Computed values

* isolated Mo adatom on Cu(111) with 25% Ti in the top layer: transition-state theory on RPBE with r2SCAN+rVV10's prefactor (remark: not checked against measurements; the added element's arrangement is assumed; the prefactor is assumed, and may be tenfold off) exchange frequency per pathway with a surface atom at 25 °C 11 s⁻¹, exchange frequency per pathway with a surface atom at 100 °C 2500 s⁻¹, exchange frequency per pathway with a surface atom at 250 °C 1.2e+06 s⁻¹, exchange frequency per pathway with a surface atom at 400 °C 3.7e+07 s⁻¹
* isolated Ru adatom on W(110) with 25% Sn in the top layer: transition-state theory on r2SCAN+rVV10 (remark: not checked against measurements; the added element's arrangement is assumed; the prefactor is assumed, and may be tenfold off) exchange frequency per pathway with a surface atom at 25 °C 5.6e-17 s⁻¹, exchange frequency per pathway with a surface atom at 100 °C 2.9e-11 s⁻¹, exchange frequency per pathway with a surface atom at 250 °C 9e-05 s⁻¹, exchange frequency per pathway with a surface atom at 400 °C 0.36 s⁻¹